palladium (space group Fm-3m), (001) slab, thickness t = 7.8 Å; PBEsol; density of states within about 0.2 eV of the Fermi energy: 2.099 states/eV per atom
anatase titanium dioxide (space group I41/amd), (110) slab, thickness t = 9.3 Å; HSE06; electron affinity (EA): 3.91 eV; vs expt.: TiO2 (anatase, I41/amd): electron affinity 4.1 eV (conduction band minimum relative to vacuum)
Hf2TiN3 (space group C2/m), (100) slab, thickness t = 6.6 Å; r²SCAN; work function φ: 2.32 eV
Mg2CdC3N6 (space group C2/m); PBEsol; V/N: 11.6 Å3/atom
Li3Zn (space group Fm-3m), As substitutional on Zn, on 1 of 8 sublattice sites; r²SCAN; density of states within about 0.4 eV of the Fermi energy: 0.355 states/eV per atom
Li2HfVO4 (space group P4/mmm); PBEsol; formation energy per atom: -2.56 eV/atom
boron phosphide (space group P63/mmc), 2D sheet, layer count 2; LDA; CBM effective mass: 0.07 m_0
In2Ga4PSb4As (space group Pm); PBE; D_calc: 5.211 g/cm3; average nearest-neighbor distance: 2.585 Å; unit-cell parameter a: 7.569 Å; lattice constant b: 4.359 Å; lattice parameter c: 10.64 Å; β angle of the conventional unit cell: 90.16 deg
SnGe2N4 (space group P21/m); SevenNet-l3i5 (machine-learned potential); B0: 146 GPa
Hf2ZrC3 (space group Immm), (001) surface, 14.6 Å film; LDA; average nearest-neighbor distance: 2.244 Å; separation of the film's two opposite outermost atomic planes: 12.92 Å; shortest interatomic distance: 2.153 Å
Pt4GeSi3 (space group Pm); PBE; unit-cell parameter a: 5.707 Å; lattice constant b: 3.657 Å; lattice parameter c: 6.044 Å
cobalt disilicide, (111)-oriented slab, slab thickness of about 12 Å; revPBE; work function φ: 4.93 eV
ilmenite magnesium titanate, (0001) slab, thickness t = 18.7 Å; r²SCAN; calculated band-gap energy: 2.88 eV; vs expt.: bulk MgTiO3 (geikielite, R-3): band gap 3.7 eV
η-Hf3N2, (11-20) slab, thickness t = 9.7 Å; PBE; average nearest-neighbor distance: 2.177 Å; separation of the film's two opposite outermost atomic planes: 8.011 Å; shortest interatomic distance: 2.048 Å
zirconium(IV) nitride (space group I41/amd), neutral vacancy on the Zr sublattice (6-fold site), 28-atom simulation cell, N-rich chemical potentials; LDA (remark: doubtful: it includes the strain energy of another functional's geometry); formation energy E_f: 7.14 eV
barium sulfide, (110)-oriented slab, t ≈ 11 Å, outermost Ba atoms replaced with Sr; HSE06@PBE; electron affinity (EA): 2.15 eV